Simulation summary

At the PBEsol+DMFT level, the (10-10) Zr6VGa2 surface (space group P-62m, No. 189) (6.5 Å thick film) shows a largest lasting moment of a d shell in the paramagnet of 0.181 μB, a largest instantaneous moment of a d shell of 1.873 μB and a mass enhancement of the quasiparticles of 1.022.
At the HSE06 hybrid DFT level, SrMg2Sb2O8 (space group P-3) shows an energy of formation of -2.04 eV/atom.
According to DFT (PBEsol), Pd replacing Co (site 2 of 2) in TaMoCo4Pt2 (space group Amm2, No. 38) (1 out of 16) has a density of states within about 0.4 eV of the Fermi level of 0.870 states/eV per atom, a spin polarisation near the Fermi level of -7.55 %, a net spin moment of the cell of 4.189 μB and a largest spin moment on one atom of 0.432 μB.
At the r2SCAN meta-GGA level, Si replacing Tl (6-fold site) in Nb2Tl5S4Cl9 (space group Immm, No. 71) (1 out of 10) shows a substitution energy of 3.47 eV.
At the DFT (PBEsol) level, Y5InSe4 (space group I4/m) shows a density of states within about 0.2 eV of the Fermi level of 0.371 states/eV per atom, a shear modulus (Hill average) of 41.54 GPa, a Young's modulus (Hill average) of 105.4 GPa, an elastic constant C11 of 166.8 GPa, an elastic constant C12 of 39.95 GPa and an elastic constant C13 of 19.01 GPa.
At the PET-OMat-S (machine-learned potential) level, Fe4CoNiSn6 (space group Immm, No. 71) shows a shear modulus (Hill average) of 39.01 GPa, a Young's modulus (Hill average) of 102.3 GPa, a highest zone-centre vibration of the computed cell of 251.3 cm⁻¹, an energy of mixing from Fe2CoSn3 and Fe2NiSn3 in the Cmmm structure of 0.691 meV/atom, a Poisson's ratio (Hill average) of 0.312 and a longitudinal speed of sound in a polycrystal of 4.164 km/s.
At the HSE06 hybrid DFT level, Cd substituting for Mn in VCr2Mn (space group I4/mmm) (1 in 8) shows a density of states within about 0.4 eV of the Fermi level of 0.397 states/eV per atom.
At the HSE06 hybrid DFT level, a (100)-oriented film of SrAg2GaSi (≈9-Å-thick layer with the outermost Ag substituted by Pd, indices in the ordered crystal's lattice basis) shows a density of states within about 0.2 eV of the Fermi level of 0.367 states/eV per atom.
At the OFR2 level, Sb replacing Te (site 3 of 4) in Nb2MoSe2Te4 (space group P3m1, No. 156) (1 out of 16) (remark: doubtful: it includes the strain energy of another functional's geometry) shows a substitution energy of 0.96 eV.
According to optB86b-vdW, a nanosheet of TiGeTe6 (space group C2/m, No. 12) (1L) has an electron affinity of 4.54 eV.
At the PET-OMat-S (machine-learned potential) level, Si substituting for Zn in wurtzite ZnSe (space group P63mc) (1 in 18) shows a substitution energy of 2.56 eV.
According to DFT-LDA, a neutral As vacancy (site 1 of 5) in InGa6P2As5 (space group Imm2) (28-atom cell, from the pure elements) (remark: doubtful: it includes the strain energy of another functional's geometry) has a defect formation energy of 2.61 eV.
According to DFT (PBEsol), B substituting for C (site 4 of 7) in Hf4Zr3C7 (space group Cm) (1 in 21) has a density of states within about 0.4 eV of the Fermi level of 0.169 states/eV per atom.
At the r²SCAN+D3(BJ)-ATM level, the (010) calcium metaniobate surface (space group C2/m, No. 12) (5.7 Å thick film) shows an electron affinity of 2.95 eV.
At the r2SCAN meta-GGA level, Ca2FePbO6 (space group P21/c) (remark: not the ground state) shows a largest spin moment on one atom of 3.249 μB.
According to r2SCAN meta-GGA, a neutral vacant O site (3-fold site) in LuAP (space group Imma, No. 74) (40 atoms per supercell) has a mean outward shift of the defect site's first shell of neighbours of -0.016 Å and a largest shift of a host atom of 0.056 Å.
According to HSE06 hybrid DFT, Y2Ag2Mg3 (space group C2/m, No. 12) has a theoretical band gap of 0.00 eV.
According to DFT (PBEsol), a neutral Lu vacancy in Lu3Pd4 (space group R-3) (28-atom cell, Lu-rich) has a defect formation energy of 3.20 eV.
At the r2SCAN meta-GGA level, V substituting for Sn in SrAg2SnS3Se (space group P1) (1 in 4) shows a theoretical widest gap near the Fermi level of 0.503 eV and a theoretical gap between filled and empty levels of 0.000 eV.
At the r2SCAN meta-GGA level, the (010) Sr2GeAsSb surface (space group P-1, No. 2) (14.0 Å thick film) shows a work function of 3.26 eV.
According to optB88-vdW, In replacing Mg in MgHg3S4 (space group P-43m, No. 215) (1 out of 4) has a theoretical widest gap near the Fermi level of 0.323 eV and a theoretical gap between filled and empty levels of 0.000 eV.
At the r²SCAN+D3(BJ)-ATM level, InGaF6 (space group R-3) shows a theoretical smallest direct gap of 5.631 eV.
According to r2SCAN meta-GGA, the (010) La6NO5 surface (space group C2/m, No. 12) (16.3 Å thick film) has a surface energy of 1.28 J/m2.
At the r2SCAN meta-GGA level, a neutral vacant Cu site in HfPt6Cu (space group P4/mmm, No. 123) (32-atom cell, chemical potentials of the pure elements) shows a defect formation energy of 1.06 eV.